Simulation summary

[DFT-PBEsol] NaGaSe2 in I4/mcm: hole conductivity effective mass (directional harmonic mean) = 0.587 m_e, Hill shear modulus = 14.89 GPa, Young's modulus (Voigt–Reuss–Hill average) = 38.54 GPa, C11 = 40.94 GPa, C12 = 29.86 GPa, C13 = 10.79 GPa
[HISS] VMnFeSn in F-43m: volume per atom = 12.7 Å3/atom
[DFT-r2SCAN] Mg3SSe2 in Immm, biaxial ε∥ = +2%, (001) plane (remark: without LO-TO splitting): top zone-centre optical mode = 255 cm-1
[PET-MAD-S 1.6 (machine-learned potential)] Ti4SiGe3 in Cm: bulk elastic modulus = 126 GPa
[GW (G0W0 from HSE06)] Ba5Se4Te in Immm: calculated min. direct gap = 3.197 eV
[OFR2] CdInSb in P63mc (remark: doubtful): DOS within ~0.2 eV of EF = 0.506 states/eV per atom
[PET-MAD-S 1.6 (machine-learned potential)] In3PdIrTi3 in P-6: bulk elastic modulus = 120 GPa
[DFT-PBEsol] Ta2NbCo6Ga3 in Immm: bulk elastic modulus = 222 GPa
[PET-OMAD-S (machine-learned potential)] NaCu3SSe in P3m1: lowest q = 0 optical phonon frequency ν_opt (minus sign if imaginary) = 31.62 cm-1
[DFT-r2SCAN] Sn5Se3Te2 in Immm: lowest q = 0 optical phonon frequency ν_opt (minus sign if imaginary) = -72.19 cm-1
[PBE0-1/3] uzonite (As4S5), pressure: 2 GPa: calculated min. direct gap = 3.803 eV
[MACE-MPA-0+D3(BJ) (machine-learned potential)] LuYTa2O8 in P2 (remark: without LO-TO splitting): top zone-centre optical mode = 792 cm-1